First-principles data

Sr2LuIrO6 (space group P21/c), (010) surface, ending in O over O by r²SCAN => half the trace of the surface stress tensor (tensile positive) -0.2 N/m